DFT-r2SCAN predicts that Sn2In5Mg in #55 has a Sn 5p orbital occupancy per atom of 2.5 and a Sn 5p-band center vs. E_F (occupied states) of -3.00 eV.